Q: What does DFT-r2SCAN give for monoclinic Cs2KMn(CN)6 [P21/c, monoclinic]?
A: The rms atomic displacement of cesium per Cartesian direction at 298 K is 0.218 Å, the rms atomic displacement of potassium per Cartesian direction at 298 K is 0.178 Å, the rms atomic displacement of manganese per Cartesian direction at 298 K is 0.157 Å, the rms atomic displacement of carbon per Cartesian direction at 298 K is 0.185 Å and the rms atomic displacement of nitrogen per Cartesian direction at 298 K is 0.238 Å.

Task: estimate the r2SCAN+U+rVV10 result for triclinic In2CrTiF8 [P-1, triclinic].
Answer: rms atomic displacement of indium per Cartesian direction at 298 K 0.155 Å, rms atomic displacement of chromium per Cartesian direction at 298 K 0.089 Å, rms atomic displacement of titanium per Cartesian direction at 298 K 0.092 Å and rms atomic displacement of fluorine per Cartesian direction at 298 K 0.126 Å

Task: estimate the DFT-r2SCAN result for monoclinic Pb2Ge(SeO3)4 [P21/c, monoclinic].
Answer: rms atomic displacement of lead per Cartesian direction at 298 K 0.107 Å, rms atomic displacement of germanium per Cartesian direction at 298 K 0.080 Å, rms atomic displacement of selenium per Cartesian direction at 298 K 0.091 Å and rms atomic displacement of oxygen per Cartesian direction at 298 K 0.111 Å

Task: estimate the DFT-r2SCAN result for rhombohedral Bi2ScInO6 [R3, rhombohedral].
Answer: rms atomic displacement of bismuth per Cartesian direction at 298 K 0.087 Å, rms atomic displacement of scandium per Cartesian direction at 298 K 0.076 Å, rms atomic displacement of indium per Cartesian direction at 298 K 0.074 Å and rms atomic displacement of oxygen per Cartesian direction at 298 K 0.095 Å

Task: estimate the r2SCAN+U result for Ba2CrWO6 [I4/mmm].
Answer: rms atomic displacement of barium per Cartesian direction at 298 K 0.082 Å, rms atomic displacement of chromium per Cartesian direction at 298 K 0.072 Å, rms atomic displacement of tungsten per Cartesian direction at 298 K 0.057 Å and rms atomic displacement of oxygen per Cartesian direction at 298 K 0.092 Å

Q: What does DFT-r2SCAN give for orthorhombic Tb2FeC4 [Ibam, orthorhombic]?
A: The rms atomic displacement of terbium per Cartesian direction at 298 K is 0.067 Å, the rms atomic displacement of iron per Cartesian direction at 298 K is 0.066 Å and the rms atomic displacement of carbon per Cartesian direction at 298 K is 0.073 Å.

Task: estimate the DFT-r2SCAN result for CuAuAl2Se4 [I-42m].
Answer: rms atomic displacement of copper per Cartesian direction at 298 K 0.179 Å, rms atomic displacement of gold per Cartesian direction at 298 K 0.309 Å, rms atomic displacement of aluminum per Cartesian direction at 298 K 0.112 Å and rms atomic displacement of selenium per Cartesian direction at 298 K 0.136 Å

Task: estimate the DFT-r2SCAN result for chalcopyrite-type NaPN2.
Answer: rms atomic displacement of sodium per Cartesian direction at 298 K 0.106 Å, rms atomic displacement of phosphorus per Cartesian direction at 298 K 0.054 Å and rms atomic displacement of nitrogen per Cartesian direction at 298 K 0.072 Å

Task: estimate the DFT-r2SCAN result for cubic ordered ZnTe0.125Se0.875 [F-43m, cubic].
Answer: rms atomic displacement of zinc per Cartesian direction at 298 K 0.115 Å, rms atomic displacement of tellurium per Cartesian direction at 298 K 0.099 Å and rms atomic displacement of selenium per Cartesian direction at 298 K 0.098 Å

Q: What does DFT-r2SCAN give for AgMgRuF6 [P-31c]?
A: The rms atomic displacement of silver per Cartesian direction at 298 K is 0.124 Å, the rms atomic displacement of magnesium per Cartesian direction at 298 K is 0.115 Å, the rms atomic displacement of ruthenium per Cartesian direction at 298 K is 0.104 Å and the rms atomic displacement of fluorine per Cartesian direction at 298 K is 0.138 Å.

Q: What does DFT-r2SCAN give for monoclinic Y7ScO12 [C2/c, monoclinic]?
A: The rms atomic displacement of yttrium per Cartesian direction at 298 K is 0.062 Å, the rms atomic displacement of scandium per Cartesian direction at 298 K is 0.067 Å and the rms atomic displacement of oxygen per Cartesian direction at 298 K is 0.074 Å.

Task: estimate the DFT-r2SCAN result for orthorhombic HoAlO3.
Answer: rms atomic displacement of holmium per Cartesian direction at 298 K 0.059 Å, rms atomic displacement of aluminum per Cartesian direction at 298 K 0.055 Å and rms atomic displacement of oxygen per Cartesian direction at 298 K 0.065 Å